First-principles data

monoclinic WBaAs3 (C2/m, no. 12), at 4.5 GPa
functional: r2SCAN
remark: without LO-TO splitting
ω_max(Γ): 306 1/cm